First-principles data

PbSnTe$_{2}$ [R$\bar{3}$m, #166] by LDA → mean atomic volume 31.3 Å³ per atom
NbWS$_{4}$ [P$\bar{6}$m2, #187], (0001)-plane biaxial strain: +4.5% by vdW-DF2 → mean atomic volume 22.5 Å³ per atom